DFT results

NaCl-type SnSe, -4.5% uniaxial strain along [111], other dimensions held
functional: DFT (r2SCAN)
lowest q = 0 optical phonon frequency ν<sub>opt</sub> (minus sign if imaginary): -28.36 cm-1

Sc<sub>6</sub>Bi<sub>3</sub>TeSe<sub>2</sub> (space group C2/m, #12)
functional: hybrid DFT (HSE06)
lowest q = 0 optical phonon frequency ν<sub>opt</sub> (minus sign if imaginary): 53.91 cm-1

ordered ZrTa<sub>0.5</sub>Nb<sub>0.5</sub>O<sub>4</sub>F (space group P2, #3), +1.5% biaxial strain in the (001) plane
functional: DFT (PBEsol)
lowest q = 0 optical phonon frequency ν<sub>opt</sub> (minus sign if imaginary): 98.36 cm-1

Cd<sub>2</sub>Fe<sub>3</sub>Si (space group R-3m, #166)
functional: DFT (PBEsol)
lowest q = 0 optical phonon frequency ν<sub>opt</sub> (minus sign if imaginary): 130.1 cm-1